DFT results

Formula	Space group	System	Theory	Remark	Zr-91 spin-dipolar hyperfine constant A_dip (A∥ = A_iso + 2A_dip) [MHz]
monoclinic ZrO2	P21/c	Ge on Zr's site next to N on O's site, charge 0, spin 1/2, on the O site with 3 Zr at a mean 2.09 Å, about C1 symmetry, nucleus: Zr with 6 O at 2.03 to 2.27 Å and 1 N at 2.28 Å, 2.28 Å from the atom with the most spin	HSE06	this charge is never the stable one; the isotropic part lacks core polarization	0.87